Calculated properties

Compound; Symmetry; Theory; Result
KNiRhF6; Imma; r²SCAN+U; "shortest Ni–F bond length 1.95 Å; shortest Rh–F bond length 1.97 Å; shortest K–F bond length 2.72 Å"
Ac2CeRb2O6; C2/m, No. 12; DFT (r2SCAN); "m*_DOS (electrons) 42 m0; effective density of states at the conduction band edge at 300 K 6.7e+21 per cm³; ΔE to next CB 0.20 eV; effective mass (holes) 2.5 m0; hole DOS effective mass 3.7 m0; Nv at 300 K 1.8e+20 per cm³"